{"formula": "H_i near SiO2/4H-SiC on the polar (0001) and (0001̄) faces (model 3)", "case": "1.2 Å into the amorphous SiO2 from interface 1, the Si face, (0001), of 4H-SiC against SiO2, bonded to 1 C at charge +1, bonded to 1 Si at charge -1", "xc": "HSE06", "remark": "one site in one model; shallow levels aren't counted", "stable charge state at the VBM of 4H-SiC [e]": 1, "stable charge state at the CBM of 4H-SiC [e]": -1}
{"formula": "C interstitial near the Al2O3/4H-SiC(0001) interface", "case": "Si-face (0001) 4H-SiC/a-Al2O3 interface 1, 1.1 Å into the Al2O3, 1 Al + 2 O bonds when charged +2, 3 Al + 1 O bonds when charged -2", "xc": "TASK", "remark": "one site in one model; shallow levels aren't counted; includes a wider rearrangement of the stack; the defect moves or rebonds away from this site; its depth differs with its charge", "stable charge state at the VBM of 4H-SiC [e]": 2, "stable charge state at the CBM of 4H-SiC [e]": -2}